Calculated properties

At the DD-r2SCAN level, beryllium on the hafnium site in monoclinic hafnia (space group P21/c) (N↑ − N↓ equivalent to 0 μB at q = 0 and 1 μB at q = -1, higher-lying local minimum at q = -1) (remark: it has rearranged away from the named sites; the same atoms are lower as another defect; one charge is never the lowest (negative U); the host also self-traps holes; such values missed their lab check) shows an E_abs for hole photoemission to the valence band from q = 0 (vertical) of 6.41 eV.